First-principles data

With r²SCAN, we obtain for Nb2VTe4 (C2/m) a magnitude of C<sub>Q</sub>(V) of 0.560 MHz and a V NQR frequency ν<sub>NQR</sub> (highest line) of 0.120 MHz.
With r²SCAN, we obtain for ScHfRhZn (P4mm) a magnitude of C<sub>Q</sub>(Hf) of 351 MHz, a Hf NQR frequency ν<sub>NQR</sub> (highest line) of 75.2 MHz, a principal component of the electric field gradient at the rhodium site of -3.73 ×10²¹ V/m², an EFG asymmetry (Rh) of 0.00, a principal component of the electric field gradient at the zinc site of 2.46 ×10²¹ V/m² and an EFG asymmetry (Zn) of 0.00.